Simulation summary

Ga4B2N4AsP (Cm, no. 8) by LDA (remark: doubtful: it includes the strain energy of another functional's geometry) -> mixing energy relative to Ga2BN2P and Ga2BN2As in the Imm2 structure 1.549 meV/atom
Sr2AgGa3Ge4 (P-4m2, no. 115), neutral Ga self-interstitial, cell size N_atoms = 30 by PBEsol -> DOS within ~0.4 eV of EF 0.314 states/eV per atom
Au3Al2 (Pnma, no. 62), Cu at the Au position (next to 6 Al and 4 Au), 1 in every 24 substituted by MACE-MPA-0 (machine-learned potential) -> substitution energy 0.61 eV
TiRu2Ni3Al4, (110) film, about 8 Å thick by LDA -> DOS within ~0.2 eV of EF 0.640 states/eV per atom
La3NiInSbS6 (P1, no. 1), middle pair by SOGGA (remark: not the ground state; doubtful: it includes the strain energy of another functional's geometry) -> pair association energy (negative favors association) -2.571 eV
La2Rh3GaSi4 (P-4m2, no. 115), neutral Si self-interstitial, cell size N_atoms = 30 by r²SCAN -> largest host-atom relaxation distance 1.428 Å
TiRuRhIn (110) surface (F-43m, no. 216), 6.6 Å slab by HSE06 -> DOS within ~0.2 eV of EF 0.458 states/eV per atom
VSe5 (Cmcm, no. 63), two-dimensional (2D) nanosheet, 1L by r2SCAN+SOC (remark: doubtful: the k-mesh, or the interpolation on it, may be too coarse) -> DOS within ~0.2 eV of EF 0.111 states/eV per atom
La6In2NO (Fm-3m) by OFR2 -> DOS within ~0.4 eV of EF 0.572 states/eV per atom
RbK2I3 (P-3m1, no. 164) by WC -> direction-averaged hole mass mh (harmonic mean) 1.101 m_e
Co4B6O13 (I-43m, no. 217), neutral vacant B site, 46-atom cell, μi = μi(pure element) by PBEsol (remark: not the ground state) -> defect formation enthalpy ΔHf 7.29 eV
NbWSi3C5 (P3m1, no. 156) by BLYP -> DOS within ~0.4 eV of EF 0.306 states/eV per atom